Simulation summary

amorphous InGaZnO_x (In/Ga/Zn molar ratio 2/1/3), In atom (bonded to 5 O; 2.79 Å from the defect) at interstitial H (charge +1; as a hydroxyl; nearest metals Zn at 2.4 Å, Zn at 2.5 Å, In at 2.5 Å, Ga at 2.7 Å and In at 2.7 Å) / r2SCAN (remark: such values missed their lab check, which had only other elements; a learned potential made the glass; includes a lasting rearrangement of the glass) / quadrupole coupling C_Q of ¹¹⁵In -218 MHz / field-gradient asymmetry η 0.50
amorphous In-Ga-Zn oxide (In:Ga:Zn = 3:2:1), In atom (bonded to 6 O; 3.62 Å from the defect) (the lower in coupling of 2 such) at an O vacancy (charge 0; the missing O was bonded to 2 In and 1 Ga; nearest metals In at 1.7 Å, In at 1.9 Å, Ga at 2.6 Å, Ga at 3.1 Å and Ga at 3.4 Å) / LAK on r²SCAN geometries (remark: such values missed their lab check, which had only other elements; a learned potential made the glass) / quadrupole coupling C_Q of ¹¹⁵In -321 MHz
amorphous In-Ga oxide (In:Ga = 3:1), In atom (bonded to 5 O; to 6 O without the defect; 2.45 Å from the defect) at an O vacancy holding one H (charge -1; as H on metal; the missing O was bonded to 3 In and 1 Ga; nearest metals Ga at 1.7 Å, In at 1.9 Å, In at 2.4 Å, In at 2.5 Å and In at 3.6 Å) / LAK on r²SCAN geometries (remark: such values missed their lab check, which had only other elements; a learned potential made the glass; it may ionize in a larger cell; metals trap two of the electrons, and in HSE06 such forms are almost never as stable as charge +1) / quadrupole coupling C_Q of ¹¹⁵In 311 MHz
amorphous In-Ga-Zn oxide (In:Ga:Zn = 10:1:1), In atom (bonded to 5 O at 2.11 to 2.17 Å), defect-free, quenched sample 6 / r²SCAN with semicore states (remark: such values missed their lab check, which had only other elements; a learned potential made the glass) / quadrupole coupling C_Q of ¹¹⁵In 284 MHz
amorphous InGaO_x (In/Ga = 1/1), In atom (bonded to 6 O at 2.13 to 2.29 Å), quenched sample no. 8, free of defects / r²SCAN with semicore states (remark: such values missed their lab check, which had only other elements; a learned potential made the glass) / quadrupole coupling C_Q of ¹¹⁵In 159 MHz
amorphous InZnO_x (In/Zn = 1/5), In atom (bonded to 5 O; to 6 O without the defect; 2.42 Å from the defect) at an O vacancy (charge +2; the missing O was bonded to 2 In and 2 Zn; nearest metals In at 2.2 Å, Zn at 2.2 Å, In at 2.4 Å, Zn at 2.5 Å and Zn at 3.2 Å) / LAK on r²SCAN geometries (remark: such values missed their lab check, which had only other elements; a learned potential made the glass; the structure isn't a minimum in HSE06) / quadrupole coupling C_Q of ¹¹⁵In 160 MHz
amorphous InZnO_x (In/Zn = 2/1), In atom (bonded to 5 O; 3.57 Å from the defect) at an O vacancy (charge 0; the missing O was bonded to 3 In and 1 Zn; nearest metals In at 1.2 Å, In at 2.2 Å, In at 2.4 Å, Zn at 2.6 Å and In at 3.6 Å) / r2SCAN (remark: such values missed their lab check, which had only other elements; a learned potential made the glass; it may ionize in a larger cell) / quadrupole coupling C_Q of ¹¹⁵In -131 MHz / field-gradient asymmetry η 0.83
amorphous InZnO_x (In/Zn = 5/1), In atom (bonded to 6 O; to 5 O without the defect; 2.80 Å from the defect) at interstitial H (charge +1; as a hydroxyl; nearest metals Zn at 2.5 Å, Zn at 2.5 Å, In at 2.7 Å, In at 2.7 Å and In at 2.8 Å) / LAK on r²SCAN geometries (remark: such values missed their lab check, which had only other elements; a learned potential made the glass) / quadrupole coupling C_Q of ¹¹⁵In 176 MHz
amorphous In-Ga oxide (In:Ga = 2:1), In atom (bonded to 5 O; 3.94 Å from the defect) at an O vacancy holding one H (charge +1; as H on metal; the missing O was bonded to 2 In and 1 Ga; nearest metals In at 1.9 Å, Ga at 2.0 Å, In at 2.5 Å, In at 3.4 Å and In at 3.4 Å) / r2SCAN (remark: such values missed their lab check, which had only other elements; a learned potential made the glass) / quadrupole coupling C_Q of ¹¹⁵In 121 MHz / field-gradient asymmetry η 0.60
amorphous In-Ga-Zn oxide (In:Ga:Zn = 1:2:1), In atom (bonded to 5 O at 2.05 to 2.28 Å), defect-free, quenched sample 5 / LAK on r²SCAN geometries (remark: such values missed their lab check, which had only other elements; a learned potential made the glass) / quadrupole coupling C_Q of ¹¹⁵In 92 MHz
amorphous InZnO_x (In/Zn = 1/3), In atom (neighbours O at 2.11, 2.12, 2.13, 2.17 and 2.23 Å; nearest metal In at 3.15 Å; 3.25 Å from the defect) at interstitial H (charge +1; as a hydroxyl; nearest metals Zn at 2.3 Å, Zn at 2.4 Å, In at 2.7 Å, Zn at 2.9 Å and Zn at 3.2 Å) / LAK on r²SCAN geometries (remark: such values missed their lab check, which had only other elements; a learned potential made the glass; includes a lasting rearrangement of the glass) / quadrupole coupling C_Q of ¹¹⁵In 200 MHz / field-gradient asymmetry η 0.42
amorphous InZnO_x (In/Zn = 1/2), In atom (bonded to 6 O; 2.60 Å from the defect) at an O vacancy holding two H (charge +2; as one H on metal and a hydroxyl; the missing O was bonded to 2 In and 2 Zn; nearest metals In at 2.1 Å, Zn at 2.1 Å, Zn at 2.4 Å, In at 2.8 Å and Zn at 3.0 Å) / r2SCAN (remark: such values missed their lab check, which had only other elements; a learned potential made the glass) / quadrupole coupling C_Q of ¹¹⁵In -201 MHz / field-gradient asymmetry η 0.68
amorphous InGaZnO_x (In/Ga/Zn molar ratio 2/1/1), In atom (bonded to 6 O; 3.58 Å from the defect) at an O vacancy with one H 2.3 Å away (charge -1; as H on metal; the missing O was bonded to 1 In, 1 Ga and 1 Zn; the metals nearest to the vacant site are Ga at 1.6 Å, In at 1.8 Å, Zn at 2.6 Å, Zn at 2.9 Å and Ga at 3.4 Å) / r2SCAN (remark: such values missed their lab check, which had only other elements; a learned potential made the glass; metals trap two of the electrons, and in HSE06 such forms are almost never as stable as charge +1) / quadrupole coupling C_Q of ¹¹⁵In -133 MHz / field-gradient asymmetry η 0.87
amorphous InGaZnO_x (In/Ga/Zn molar ratio 2/1/2), In atom (bonded to 5 O; to 6 O without the defect; 2.80 Å from the defect) at an O vacancy (charge +2; the missing O was bonded to 2 In, 1 Ga and 1 Zn; nearest metals Ga at 1.6 Å, Zn at 2.1 Å, In at 2.6 Å, In at 2.8 Å and Zn at 3.4 Å) / HSE06 on r²SCAN geometries (remark: such values missed their lab check, which had only other elements; a learned potential made the glass; the sign means little, as η is near 1) / quadrupole coupling C_Q of ¹¹⁵In -272 MHz
amorphous InGaO_x (In/Ga = 1/2), In atom (bonded to 6 O; 3.89 Å from the defect) at an O vacancy holding one H (charge -1; as H on metal; the missing O was bonded to 2 In and 1 Ga; nearest metals In at 1.6 Å, Ga at 1.8 Å, In at 2.5 Å, Ga at 3.1 Å and Ga at 3.3 Å) / r2SCAN (remark: such values missed their lab check, which had only other elements; a learned potential made the glass; metals trap two of the electrons, and in HSE06 such forms are almost never as stable as charge +1) / quadrupole coupling C_Q of ¹¹⁵In -150 MHz / field-gradient asymmetry η 0.31
amorphous InGaZnO_x (In/Ga/Zn molar ratio 3/1/1), In atom (bonded to 6 O at 2.10 to 2.26 Å), quenched sample no. 7, free of defects / LAK on r²SCAN geometries (remark: such values missed their lab check, which had only other elements; a learned potential made the glass) / quadrupole coupling C_Q of ¹¹⁵In 148 MHz
amorphous InGaZnO_x (In/Ga/Zn molar ratio 3/1/2), In atom (bonded to 5 O; 3.59 Å from the defect) at an O vacancy with one H 2.1 Å away (charge -1; as H on metal; the missing O was bonded to 3 In; the metals nearest to the vacant site are In at 1.8 Å, In at 2.1 Å, In at 2.5 Å, In at 3.7 Å and In at 3.7 Å) / LAK on r²SCAN geometries (remark: such values missed their lab check, which had only other elements; a learned potential made the glass; the structure isn't a minimum in HSE06; it may ionize in a larger cell; metals trap two of the electrons, and in HSE06 such forms are almost never as stable as charge +1; the sign means little, as η is near 1) / quadrupole coupling C_Q of ¹¹⁵In 180 MHz
amorphous InGaZnO_x (In/Ga/Zn molar ratio 1/3/2), In atom (bonded to 6 O at 2.16 to 2.26 Å), quenched sample no. 8, free of defects / r²SCAN with semicore states (remark: such values missed their lab check, which had only other elements; a learned potential made the glass) / quadrupole coupling C_Q of ¹¹⁵In -68 MHz
In$_2$O$_3$ in the amorphous state, In atom (bonded to 5 O; 2.68 Å from the defect) at interstitial H (charge +1; as a hydroxyl; nearest metals In at 2.6 Å, In at 2.7 Å, In at 2.8 Å, In at 2.9 Å and In at 2.9 Å) / HSE06 on r²SCAN geometries (remark: such values missed their lab check, which had only other elements; a learned potential made the glass) / quadrupole coupling C_Q of ¹¹⁵In -127 MHz
amorphous InZnO_x (In/Zn = 1/1), In atom (with a share of the trapped electrons; neighbours O at 2.14, 2.15 and 2.21 Å; nearest metal Zn at 2.75 Å; 3.14 Å from the defect) at interstitial H (charge -1; as a hydroxyl; nearest metals Zn at 2.5 Å, Zn at 2.7 Å, In at 2.8 Å, In at 2.8 Å and In at 3.0 Å) / r2SCAN (remark: such values missed their lab check, which had only other elements; a learned potential made the glass; it may ionize in a larger cell; metals trap two of the electrons, and in HSE06 such forms are almost never as stable as charge +1) / quadrupole coupling C_Q of ¹¹⁵In 306 MHz / field-gradient asymmetry η 0.75
amorphous InGaZnO_x (In/Ga/Zn molar ratio 2/3/1), In atom (bonded to 5 O; 3.68 Å from the defect) at an O vacancy (charge +2; the missing O was bonded to 2 In, 1 Ga and 1 Zn; nearest metals In at 2.3 Å, In at 2.6 Å, Zn at 2.7 Å, Ga at 2.7 Å and In at 3.4 Å) / LAK on r²SCAN geometries (remark: such values missed their lab check, which had only other elements; a learned potential made the glass) / quadrupole coupling C_Q of ¹¹⁵In 103 MHz
amorphous In-Ga-Zn oxide (In:Ga:Zn = 5:1:3), In atom (bonded to 6 O at 2.03 to 2.47 Å), defect-free, quenched sample 6 / LAK on r²SCAN geometries (remark: such values missed their lab check, which had only other elements; a learned potential made the glass) / quadrupole coupling C_Q of ¹¹⁵In -269 MHz
amorphous InGaZnO4, In atom (neighbours O at 2.08, 2.10, 2.12, 2.18 and 2.23 Å; nearest metal Ga at 2.98 Å; 2.53 Å from the defect) at an O vacancy (charge +2; the missing O was bonded to 1 In, 1 Ga and 2 Zn; nearest metals Zn at 1.9 Å, Ga at 2.0 Å, Zn at 2.4 Å, In at 2.5 Å and Ga at 3.2 Å) / LAK on r²SCAN geometries (remark: such values missed their lab check, which had only other elements; a learned potential made the glass) / quadrupole coupling C_Q of ¹¹⁵In 217 MHz / field-gradient asymmetry η 0.64
amorphous In-Ga-Zn oxide (In:Ga:Zn = 1:4:1), In atom (bonded to 6 O; 3.57 Å from the defect) at an O vacancy holding one H (charge -1; as H on metal; the missing O was bonded to 2 Ga; nearest metals Ga at 1.9 Å, Ga at 2.3 Å, Zn at 2.6 Å, Ga at 2.9 Å and Zn at 3.0 Å) / r2SCAN (remark: such values missed their lab check, which had only other elements; a learned potential made the glass; metals trap two of the electrons, and in HSE06 such forms are almost never as stable as charge +1; the sign means little, as η is near 1) / quadrupole coupling C_Q of ¹¹⁵In 104 MHz / field-gradient asymmetry η 0.96
amorphous InGaZnO_x (In/Ga/Zn molar ratio 4/1/1), In atom (bonded to 5 O; to 6 O without the defect; 2.89 Å from the defect) at an O vacancy holding one H (charge +1; as H on metal; the missing O was bonded to 3 In; nearest metals In at 2.1 Å, In at 2.2 Å, In at 2.9 Å, In at 3.7 Å and In at 3.7 Å) / r2SCAN (remark: such values missed their lab check, which had only other elements; a learned potential made the glass) / quadrupole coupling C_Q of ¹¹⁵In -277 MHz / field-gradient asymmetry η 0.80